When a phosphorus-for-sulfur substitution in rhombohedral V2CS (R-3m) (1 in every 7 substituted) is calculated with DFT-r2SCAN, the density of states within about 0.4 eV of the Fermi level is 0.640 states/eV per atom.
We ran optB86b-vdW on a neutral yttrium antisite on the gold site in rhombohedral AuRh3Y2 (R-3m) (cell size N_atoms = 24) and found that its density of states within about 0.4 eV of the Fermi level is 0.787 states/eV per atom.
We ran rev-vdW-DF2 on a neutral vacancy on the tellurium sublattice (site 3 of 5) in trigonal Pd4HfTe5Se5 (P3m1) (cell size N_atoms = 45) and found that its density of states within about 0.4 eV of the Fermi level is 0.448 states/eV per atom.
When Ti4Ir7Ge6 (Im-3m) is calculated with MS-B86bl (remark: doubtful: the average over energy may be far from the value at the Fermi level itself, and can even change the other way), the density of states within about 0.4 eV of the Fermi level is 0.704 states/eV per atom.
When Y2Ag (P-62m) is calculated with DFT-r2SCAN, the density of states within about 0.4 eV of the Fermi level is 0.796 states/eV per atom.
We ran DFT-HSE06 on a neutral vacancy on the chromium sublattice in orthorhombic GaCr2V2Se8 (Imm2) (cell size N_atoms = 26) and found that its density of states within about 0.4 eV of the Fermi level is 0.129 states/eV per atom, its spin polarisation near the Fermi level is 81.02 %, its net spin moment of the cell is 12 μB and its largest spin moment on one atom is 3.133 μB.
We ran r2SCAN+SOC on a beryllium-for-platinum substitution in Cu3Au-type Pt3Ti (1 in every 24 substituted) and found that its density of states within about 0.4 eV of the Fermi level is 0.817 states/eV per atom.
We ran LDA (VWN) on trigonal IrNbRu3Cu3 (P3m1) and found that its density of states within about 0.4 eV of the Fermi level is 0.771 states/eV per atom.
We ran r2SCAN+SOC on niggliite (SnPt) and found that its density of states within about 0.4 eV of the Fermi level is 0.342 states/eV per atom.
When Zn substituting for Ga in YCu4Ga (Cmmm) (1 in 6) is calculated with DFT-PBEsol, the density of states within about 0.4 eV of the Fermi level is 0.497 states/eV per atom.
We ran AM05 on tetragonal GaInMg2 (P4/mmm) and found that its density of states within about 0.4 eV of the Fermi level is 0.374 states/eV per atom.
We ran DFT-r2SCAN on Co substituting for Pd in WPdNi6 (P4/mmm) (1 in 4) and found that its density of states within about 0.4 eV of the Fermi level is 0.863 states/eV per atom, its spin polarisation near the Fermi level is -26.29 %, its net spin moment of the cell is 5.294 μB and its largest spin moment on one atom is 2.256 μB.